{"formula": "cubic O3Re", "case": "W_Re center, 1 of 8 replaced", "xc": "vdW-DF-C09", "density of states within about 0.4 eV of the Fermi energy [states/eV per atom]": 0.235}
{"formula": "CNZr2", "sg": "R-3m", "case": "Ti_Zr center, 1 of 14 replaced", "xc": "r2SCAN meta-GGA", "density of states within about 0.4 eV of the Fermi energy [states/eV per atom]": 0.249}
{"formula": "MoNbSe4", "sg": "P-6m2", "xc": "r2SCAN+D3(BJ)", "density of states within about 0.4 eV of the Fermi energy [states/eV per atom]": 0.374}
{"formula": "GaGe2SbTe5", "sg": "P3m1", "case": "neutral V_Te center (next to 6 Ge), 36-atom supercell", "xc": "DFT (PBE)", "density of states within about 0.4 eV of the Fermi energy [states/eV per atom]": 0.325}
{"formula": "TaSi3C4", "sg": "P3m1", "xc": "r2SCAN meta-GGA", "density of states within about 0.4 eV of the Fermi energy [states/eV per atom]": 0.241}
{"formula": "Ni5Pt3Si8", "sg": "Cm", "case": "neutral V_Si center (site 2 of 6), 32-atom supercell", "xc": "DFT (PBE)", "density of states within about 0.4 eV of the Fermi energy [states/eV per atom]": 0.308}
{"formula": "FKNb4O5", "sg": "P4/mmm", "case": "B_O center (4-fold site), B doping level: 10%", "xc": "DFT (PBEsol)", "density of states within about 0.4 eV of the Fermi energy [states/eV per atom]": 0.354}
{"formula": "Hf2Se6Ta", "sg": "P-3m1", "case": "Sb_Se center (site 2 of 3), 1 of 24 replaced", "xc": "DFT (PBE)", "density of states within about 0.4 eV of the Fermi energy [states/eV per atom]": 0.263}